With r2SCAN, we obtain for a C dangling bond (backed by three C) near the interface of SiO2 on diamond(111) (0.9 Å into the diamond from interface 1) (remark: one site in one model; shallow levels aren't counted) a stable charge with the Fermi level at the VBM of diamond of 0.00 e and a stable charge with the Fermi level at the CBM of diamond of -1 e.